r2SCAN meta-GGA gives TiTa₂Rh₉ [P4/mmm] an abs(C_Q) for Ta of 58.8 MHz and a max. NQR freq. (Ta) of 12.6 MHz. r2SCAN with spin–orbit coupling gives CaZnGeO₄ [Cmcm] an energy separation of the spin-split valence bands of 0.00 meV, a k-linear spin-splitting coefficient of the valence band of 0.00 eV Å, a magnitude of the conduction-band spin splitting of 0.00 meV and a conduction-band spin-splitting constant α of 0.00 eV Å. r2SCAN+U gives SrFe₂(SO₃)₄ [P2/m] a shear modulus G of 31.9 GPa, a Young's modulus of elasticity of 80.4 GPa, a lateral contraction ratio ν of 0.26, a density of 3.30 g/cm³, a bulk modulus of elasticity of 51.8 GPa and a universal anisotropy of 1.4. r2SCAN+rVV10 predicts that Ba₃Al₂Se₆ [C2/c] has a shear modulus G of 17.7 GPa, a Young's modulus of elasticity of 45.3 GPa, a lateral contraction ratio ν of 0.28, a density of 4.72 g/cm³, a bulk modulus of elasticity of 33.4 GPa and a universal anisotropy of 0.57. r2SCAN meta-GGA predicts that CaIn6Sn2 [P-3m1] has an elastic stiffness C11 of 59.3 GPa, an elastic stiffness C12 of 50.2 GPa, an elastic stiffness C13 of 22.7 GPa, an elastic stiffness C33 of 76.4 GPa, an elastic stiffness C44 of 6.4 GPa and an elastic stiffness C14 of 1.1 GPa. r2SCAN meta-GGA gives Y6Si2SeS3 [C2/m] a shear modulus G of 54.3 GPa, a Young's modulus of elasticity of 133 GPa, a lateral contraction ratio ν of 0.23, a density of 4.58 g/cm³, a bulk modulus of elasticity of 81.1 GPa and a universal anisotropy of 0.56. r2SCAN meta-GGA predicts that AgCu(BF₄)₂ [P3̄m1] has an electron density-of-states effective mass of 0.69 mₑ, an electron effective density of states (Nc) at room temperature of 1.4e+19 cm^-3, a splitting between the lowest and second-lowest conduction bands of 2.32 eV and an energy spacing of the two uppermost valence bands of 0.00 eV. r2SCAN meta-GGA gives Ti₃Pd₄As₄ [Pm] a mean Bader basin volume V_Bader of Ti of 10.6 Å³, a mean Bader basin volume V_Bader of Pd of 17.8 Å³ and a mean Bader basin volume V_Bader of As of 20.2 Å³. r2SCAN+U gives MnAl₂(PO₄)₂F₂·5H₂O [P1̄] a NN H–O separation of 0.97 Å, a NN P–O separation of 1.53 Å, a NN Al–F separation of 1.82 Å, a NN Al–O separation of 1.82 Å and a NN Mn–O separation of 2.15 Å. r2SCAN meta-GGA predicts that Ca₂AlSn₂ [C2/m] has a real dielectric function ε_1(633 nm) of 6.4 and an imaginary dielectric function ε_2(633 nm) of 20. r2SCAN meta-GGA gives Fe₂RhPt₃ [Cmmm] an imaginary dielectric function ε_2 (interband only) at 0.5 eV of 66, an imaginary dielectric function ε_2 (interband only) at 0.75 eV of 53, an imaginary dielectric function ε_2 (interband only) at 1 eV of 50, an imaginary dielectric function ε_2 (interband only) at 1.25 eV of 40, an imaginary dielectric function ε_2 (interband only) at 1.5 eV of 39 and an imaginary dielectric function ε_2 (interband only) at 2 eV of 34. r2SCAN+rVV10 predicts that Rb₆HgSe₄ [P6₃mc] has a mean Bader basin volume V_Bader of Rb of 29.7 Å³, a mean Bader basin volume V_Bader of Hg of 26.0 Å³ and a mean Bader basin volume V_Bader of Se of 45.3 Å³. r2SCAN meta-GGA gives Ta₅VRu₄ [P4/mmm] a cell volume per atom of 16 Å^3/atom. r2SCAN meta-GGA predicts that LaPdCuAl [R3m] has a mean Bader basin volume V_Bader of La of 23.6 Å³, a mean Bader basin volume V_Bader of Pd of 26.4 Å³, a mean Bader basin volume V_Bader of Cu of 19.9 Å³ and a mean Bader basin volume V_Bader of Al of 12.4 Å³. r2SCAN meta-GGA predicts that Sc₁₁Pt₄In₉ [Cmmm] has a total spin mag. moment incl. SO coupling of 0.80 μB per formula unit. r2SCAN meta-GGA gives SrCuGa2Al [I-4m2] a ρλ figure of merit along the worst transport axis of 14.5 ×10⁻¹⁶ Ω m². r2SCAN meta-GGA gives VRu₃Ga₂ [P4/mmm] an enthalpy of formation of -0.4 eV/atom. r2SCAN meta-GGA gives Cr₃CoN [Cmcm] an abs(C_Q) for N of 0.242 MHz and a max. NQR freq. (N) of 0.211 MHz. r2SCAN+rVV10 gives Sr6PdBi2 [P-62m] a mean Bader basin volume V_Bader of Sr of 24.7 Å³, a mean Bader basin volume V_Bader of Pd of 60.9 Å³ and a mean Bader basin volume V_Bader of Bi of 60.5 Å³. r2SCAN meta-GGA predicts that La2PdPt3Ga4 [P-4m2] has an imaginary dielectric function ε_2 (interband only) at 0.5 eV of 78, an imaginary dielectric function ε_2 (interband only) at 0.75 eV of 55, an imaginary dielectric function ε_2 (interband only) at 1 eV of 46, an imaginary dielectric function ε_2 (interband only) at 1.25 eV of 24, an imaginary dielectric function ε_2 (interband only) at 1.5 eV of 16 and an imaginary dielectric function ε_2 (interband only) at 2 eV of 12. r2SCAN meta-GGA gives NaZn₄Sb₃ [P6₃/mmc] a 3d-projected local density of states at the Fermi level per eV per zinc atom of 0.002, a 5s-projected local density of states at the Fermi level per eV per antimony atom of 0.004 and a 5p-projected local density of states at the Fermi level per eV per antimony atom of 0.084. r2SCAN shifted to the HSE06 gap gives scheelite ScVO₄ a long-wavelength index of refraction of 2.32, an electronic contribution to the dielectric constant of 5.38, an index of refraction n for 589 nm light of 2.41, a birefringence in the long-wavelength limit of 0.177, a birefringence value (Δn) at λ = 589 nm of 0.201 and a V-number of 21. r2SCAN shifted to the HSE06 gap gives La2AgCuO2Te2 [P-4m2] a long-wavelength index of refraction of 2.70, an electronic contribution to the dielectric constant of 7.26, an index of refraction n for 589 nm light of 2.93, a birefringence in the long-wavelength limit of 0.004, a birefringence value (Δn) at λ = 589 nm of 0.010 and a direct absorption edge (α = 1 μm⁻¹) of 2.70 eV. r2SCAN meta-GGA gives Nb3O7F [Cmmm] a cell volume per atom of 14 Å^3/atom. HSE06 hybrid DFT gives lammerite (Cu3(AsO4)2) [P21/c] a theoretical E_gap of 3.8 eV. r2SCAN meta-GGA gives YFe₂Ge₂ [I4/mmm] a site-projected magnetic moment of Fe of 2.77 μ_B and a site-projected magnetic moment of Ge of -0.05 μ_B. r2SCAN+rVV10 predicts that Hg₂GeS [R3m] has a mean net atomic charge of Hg from Bader analysis of 0.00 e, a mean net atomic charge of Ge from Bader analysis of 0.77 e and a mean net atomic charge of S from Bader analysis of -0.78 e. r2SCAN shifted to the HSE06 gap gives Sr₂ZrSnO₆ [Fm3̄m] a direct absorption edge (α = 10 μm⁻¹) of 6.68 eV, a coefficient of direct absorption for 589 nm light of 0.00 per μm and an ideal solar cell efficiency for a 0.5 μm thick absorber with direct absorption only of 0.0 %. HSE06 hybrid DFT gives TlNp(SO₄)₂ [C2/m] a theoretical E_gap of 3.9 eV. r2SCAN+rVV10 predicts that SrUI₆ [C2/c] has a site-projected magnetic moment of U of 2.04 μ_B. r2SCAN meta-GGA gives Sc₄Rh₃Ir [I4/mmm] a B_0 of 158 GPa. r2SCAN meta-GGA predicts that Ti₃Mn₂Ag [P4/mmm] (remark: metallic, and in good metals electrons carry most of the heat) has an electronic thermal conductivity from the Wiedemann–Franz law at room temperature of 25 W/m-K, a K/G of 2.59, a longitudinal sound velocity v_L of 5.75 km s⁻¹, a shear-wave speed c_s of 2.90 km s⁻¹, an average sound velocity of 3.26 km s⁻¹, a Debye temperature (Θ_D) of 398 K and a minimal lattice thermal conductivity (k_min) of 1.1 W/m-K.